{"compound": "strontium iron hydride Sr2FeH6", "space_group": "Fm-3m, cubic", "method": "r²SCAN", "theoretical E_P at the smallest direct gap [eV]": 0.00, "theoretical optical absorption edge minus bandgap [eV]": 0.61}
{"compound": "rubidium zinc oxide Rb2ZnO2", "space_group": "I4/mmm, tetragonal", "system": "gap: HSE06, wavelength: 291, thickness: 500", "method": "r²SCAN+rVV10", "theoretical E_P at the smallest direct gap [eV]": 0.00}